Calculated properties

crystal  space group  case  functional  remark  result  lab value
Fe3HoBC  P6_3/mmc, No. 194  -  PET-OMat-S (machine-learned potential)  -  shear sound speed (polycrystalline) 3.486 km s⁻¹; Debye temperature (elastic) 527.0 K  -
GaScN2  C2/m, No. 12  (010) surface plane, 4.6 Å slab  hybrid DFT (HSE06)  doubtful: the cell's symmetry or starting geometry may have kept it from a lower structure  electron affinity χ 3.7 eV  -
Sn4In2PdSr2  I4/mmm, No. 139  La at the Sr position (LaSr), 1 in every 8 substituted  DFT-PBEsol  -  D(E) averaged from about 0.4 eV below to about 0.4 eV above E_F 0.480 states/eV per atom  -
ZrSSe  P2/m  neutral S-on-Se antisite, 24-atom cell  DSH  -  calculated largest gap near E_F 1.339 eV; calculated HOMO-LUMO gap 1.339 eV  ZrSSe (P-3m1): band gap 1.46 eV (single crystal, n-type, approximate)